Calculated properties

1. single Sb adatom at a close-packed step on the Pt(100) surface: transition-state theory on r2SCAN+rVV10 (remark: this method missed its lab check on barriers; the program warned about an electronic state) hopping rate per path for step descent at 25 °C 9.2e-10 s⁻¹, hopping rate per path for step descent at 100 °C 1.9e-05 s⁻¹, hopping rate per path for step descent at 250 °C 1.5 s⁻¹, hopping rate per path for step descent at 400 °C 800 s⁻¹
2. stepped Pd(100) with a close-packed step and a single Pd adatom: transition-state theory on RPBE with PBEsol's prefactor (remark: the same calculation in r2SCAN+rVV10 missed its lab check on barriers; the slab's magnetism may be an artefact) hopping rate per path for step descent at 25 °C 0.0051 s⁻¹, hopping rate per path for step descent at 100 °C 4.8 s⁻¹, hopping rate per path for step descent at 250 °C 11000 s⁻¹, hopping rate per path for step descent at 400 °C 860000 s⁻¹
3. isolated Sn atom adsorbed at the B-type ledge of Au(111) (triangular microfacet geometry): transition-state theory on r2SCAN+rVV10 (remark: this method missed its lab check on barriers) hopping rate per path for step descent at 25 °C 64000 s⁻¹, hopping rate per path for step descent at 100 °C 2e+06 s⁻¹, hopping rate per path for step descent at 250 °C 9.7e+07 s⁻¹, hopping rate per path for step descent at 400 °C 8.4e+08 s⁻¹